PBEsol gives a (010) slab of orthorhombic Co5GeMn6 (Cmmm) (18.1 Å thick film) a magnetic moment of 2.00 μB/atom.
PBEsol predicts that a (100)-oriented slab of Ge2Pd2Th (t ≈ 8 Å, outermost Ge atoms replaced with Sn) has a WF of 4.24 eV.
PBEsol+DMFT gives Cd substituting for Al in TiPtAl (P63/mmc) (1 in 12) a maximum long-time d-shell magnetic moment in the paramagnetic phase of 0.222 μB and a largest instantaneous d-shell magnetic moment of 1.638 μB.
PBEsol predicts that tetragonal ordered ScSbSe0.25S0.75 (I4mm) (remark: doubtful: the cell and its end members may not have kept one structure) has an energy of mixing ΔE_mix (reference states: ScSbS and ScSbSe, both in space group P4/nmm) of 5.828 meV per atom.
r²SCAN predicts that Bi-site Se in tetragonal BiFSrZn (P4/nmm) (substitution level 1/8) has a unit-cell parameter a of 4.405 Å, a unit-cell parameter c of 9.271 Å, an average distance from the dopant site to its 4 nearest neighbors of 2.690 Å and a volume change per atom of -1.241 %.
PBEsol gives a (001) slab of orthorhombic Al6Rh5Ru (Immm) (18.9 Å thick film) a WF of 4.83 eV.
PBEsol predicts that tetragonal ordered LaAs0.5Sb0.5 (P4/mmm) has a V/N of 31.1 A^3/atom.
vdW-DF3-opt1 gives a neutral Au-on-Zn antisite (site 3 of 3) in Y2Au4Zn5 (Fmmm) (33-atom cell, from the pure elements) (remark: doubtful: it includes the strain energy of another functional's geometry) a ΔE_f of 0.24 eV.